Computed values

At the r2SCAN+rVV10 level, BaCe₂Si₂S₈ (Cc, no. 9) shows a calculated E_g^dir of 1.00 eV.
At the DFT-HSE06 level, FrUSbO6 (Imma) shows a calculated E_g^dir of 3.30 eV, a calculated SOC-corrected band gap of 3.21 eV and a calculated minimum direct band gap with spin-orbit coupling of 3.21 eV.